Computed values

1. splitting of N2H4* into 2 NH2* on the rhodium (111) facet bearing an acetylacetonate (acac) adlayer of 1.9 ligands per nm², 1.57 nm² cell, acac: acetylacetonate: optB88-vdW//rev-vdW-DF2 (remark: not checked against measurements) surface reaction energy ΔE, each adsorbate in its own cell -0.92 eV